RPBE//rev-vdW-DF2 gives the reaction CH2NH2* → CHNH2* + H* on Al/Ir-terminated IrAl(110) a forward activation barrier from the adsorbed reactant of 0.65 eV.